Computed values

| crystal | symmetry | system | method | result |
|---|---|---|---|---|
| tetragonal NdAu₂Al₂ | P4/nmm | - | phonons alone in r2SCAN, at 300 K | electronic mean free path ℓ at T = 300 K calculated with r²SCAN 6.6 nm |
| SrCa3Al2Si6 | P-3m1 | - | isotropic Eliashberg theory in r2SCAN | isotropic Eliashberg Tc 3.3 K |
| orthorhombic Ba₅Pd₄Cu₄ | Pmma | - | r2SCAN+rVV10 | crystal density 6.70 g/cm³; formation energy ΔEcp relative to the most competing phases 53 meV per atom; cohesion energy 3.80 eV atom⁻¹; density of states at the Fermi level 0.36 per eV per atom |
| monoclinic CuAuGa₂Te₄ | Pc | temperature: 600, bands: hse06, carriers: holes, doping: 19 | phonons at Γ and the response to a field (r2SCAN) | static permittivity entered in the AMSET transport calculation 14.4; effective polar phonon frequency in energy units 18 meV |
| cubic In₃Sn | Pm3̄m | - | G0W0@r2SCAN | G0W0 electron lifetime at 2 eV 10.6 fs; inelastic mean free path (IMFP) of 2 eV electrons from G₀W₀ 15.2 nm; inelastic mean free path (IMFP) of 5 eV electrons from G₀W₀ 2.9 nm; inelastic lifetime τ of 2 eV holes in the G0W0 approximation 10.9 fs; hole λ_inel (2 eV, G₀W₀) 13.0 nm |
| monoclinic FeOsAl₄ | P2/m | temperature: 300 | Boltzmann equation in PET-MAD, on a structure that the potential relaxed and DFT didn't | 4ph share of the total scattering rate of heat-carrying phonons at 300 K (phonon BTE with an ML potential) 3.0 %; phonon mean-free-path at a normalised accumulated thermal conductivity of 0.5 at 300 K (Peierls–Boltzmann equation, ML interatomic potential) 59.9 nm; a-axis lattice thermal conductivity at 300 K (BTE, machine-learned potential) 8.54 W/m-K; lattice thermal conductivity κb at 300 K from BTE calculations with an ML potential 10.60 W/m-K; lattice thermal conductivity along [001] at 300 K obtained by solving the BTE with MLIP force constants 7.41 W/m-K |
| WMo3O6 | R3 | - | r2SCAN+U | largest atomic magnetic moment 1.70 μB; μ0M 0.00 T; energy change from FM to the most stable non-FM ordering -237 meV per magnetic atom |
| tetragonal Rh₂Te (111) | I4/mmm | - | r2SCAN | surface energy σ 1.03 J m-2 |
| hexagonal Mg(OH)Br | P6₃mc | - | r2SCAN+rVV10 | lattice contribution to the thermal conductivity along a at 300 K (Boltzmann transport, r2SCAN functional) 6.68 W/m-K; κL along b at 300 K (r2SCAN, phonon BTE) 6.68 W/m-K; c-axis phonon thermal conductivity κph at T = 300 K (Boltzmann transport equation, r²SCAN meta-GGA) 2.67 W/m-K; cutoff MFP giving half of the total lattice thermal conductivity at 300 K by the BTE with the r2SCAN meta-GGA 16.6 nm; isotropic average of the lattice thermal conductivity tensor at 300 K without isotopic disorder (phonon Boltzmann equation, r2SCAN meta-GGA) 5.39 W/m-K; four-phonon (4ph) share of scattering among the phonons responsible for heat transport at 300 K from the Peierls–Boltzmann equation in r2SCAN 9.0 % |
| monoclinic CsB₂PO₆ | C2/c | - | HSE06 | theoretical Eg 7.05 eV |
| rhombohedral KLuMg₆Se₂S₆ | R3̄m | - | HSE06 | theoretical Eg 2.92 eV |
| rhombohedral Li₂MgMo₆CN₈ | R3m | - | linear response in r2SCAN | total EPC strength 0.30 |